Calculated properties

Formula; System; Theory; Remark; SBH for electrons at the metal/oxide contact [eV]
stack of monoclinic HfO2(010) between TiN(001) electrodes with 7.5 more O per nm²; interface 1; LAK; "one small model of the interface; the same calculation in HSE06 failed its lab check"; 2.04
stack of monoclinic ZrO2(010) between TiN(001) electrodes with 5.5 more O per nm²; interface 1; HSE06; "one small model of the interface; this method failed its lab check"; 1.68